Simulation summary

With r²SCAN+rVV10, we obtain for an unsupported 6-cation-layer HfO2 (010) slab cleaved from the centrosymmetric orthorhombic Pbcn phase (Miller indices referred to a 4.9 × 5.7 × 5.2 Å cell, 1 H2O adsorbed per 25 Å² surface cell on each side) (remark: not checked against measurements; it may have no barrier to the lower form; only metastable) a mean bond length of surface oxygen with 2 cation neighbours of 2.03 angstrom, a mean Bader charge q_B of μ_2-O at the surface of -1.31 e, a mean bond length of surface oxygen with 3 cation neighbours of 2.08 angstrom, a mean Bader charge q_B of μ_3-O at the surface of -1.32 e, a mean d(M–H2O) for surface H2O bonded to 1 cation of 2.25 angstrom and an average Bader charge of surface H2O bonded to 1 cation of 0.01 e.